According to r²SCAN+rVV10 on r²SCAN geometries, the recoil ejection of F from the surface of hydroxylated monoclinic HfO2(-111) surface carrying 2.3 terminal and 2.3 bridging OH per nm², modified by F substitution of OH at 3.1 per nm² (F sitting 1.11 Å below the top atom, 2-fold coordinated to substrate Hf, kicked straight out along the normal, lateral cell area 1.31 nm², 0 K) (remark: not checked against measurements) has a ΔE for removal of neutral F to infinity (all atoms frozen) of 7.51 eV.
According to RPBE on r²SCAN geometries, the recoil ejection of F from the surface of initially bare Al(100), then modified (added F: 0.8 per nm²) (kick along the outward normal to the F atom, which has 2 F-Al bonds to the surface and is outermost, 1.27 nm² cell at 0 K) (remark: the same calculation in r2SCAN missed its lab check on differences between elements' cohesive energies) has a ΔE for removal of neutral F to infinity (all atoms frozen) of 4.84 eV.